Computed values

AgGaGeSe4 (space group I-4), -1.2% uniaxial strain along [100] by DFT-PBEsol (remark: doubtful) → static ε_r 12.5
CsK2Br3 (space group Immm) by mBEEF → electron band mass 0.43 m₀